According to rSCAN, a neutral La vacancy (V(La)) in LaAuAl3 in I4mm (supercell of 25 atoms) has a N(E) within ~0.4 eV of EF of 0.364 states/eV per atom.